{"formula": "gas-phase reaction La(NEtMe)3 + NH3 → La(NH2)(NEtMe)2 + HNEtMe", "xc": "PBE0-D3(BJ)", "size of the imaginary frequency along the reaction coordinate at the transition state [cm^-1]": 1266, "r‡(N···H), breaking [Å]": 1.296, "r‡(La···N), breaking [Å]": 2.515, "N-H distance of the forming bond at the TS [Å]": 1.337, "La-N distance of the forming bond at the TS [Å]": 2.546}
{"formula": "gas-phase reaction Te(tBu)2 + NH3 → Te(tBu)(NH2) + isobutane", "xc": "PBE0-D3(BJ)", "size of the imaginary frequency along the reaction coordinate at the transition state [cm^-1]": 1296, "r‡(N···H), breaking [Å]": 1.172, "r‡(Te···C), breaking [Å]": 2.797, "C-H distance of the forming bond at the TS [Å]": 1.579, "Te-N distance of the forming bond at the TS [Å]": 2.168}
{"formula": "gas-phase reaction AsCl3 + H2O → AsCl2(OH) + HCl", "xc": "PBE0-D3(BJ)", "size of the imaginary frequency along the reaction coordinate at the transition state [cm^-1]": 198, "r‡(O···H), breaking [Å]": 1.096, "r‡(As···Cl), breaking [Å]": 2.723, "Cl-H distance of the forming bond at the TS [Å]": 1.689, "As-O distance of the forming bond at the TS [Å]": 1.939}
{"formula": "gas-phase reaction Hf(vinyl)4 → HfH(vinyl)3 + C2H2", "xc": "ωB97M-V", "size of the imaginary frequency along the reaction coordinate at the transition state [cm^-1]": 176, "r‡(C···H), breaking [Å]": 2.020, "r‡(Hf···C), breaking [Å]": 2.494, "Hf-H distance of the forming bond at the TS [Å]": 1.857}